crystal  symmetry  method  calculated band gap with SOC [eV]
InSe2  Cmcm, #63  HSE06  0.00